{"compound": "AuK2AsS4", "space_group": "P21/m", "method": "r²SCAN+rVV10", "net magnetic moment μ [μB/atom]": 0.0}
{"compound": "P4N3Cl11", "space_group": "R3", "method": "r²SCAN+rVV10", "net magnetic moment μ [μB/atom]": 0.0}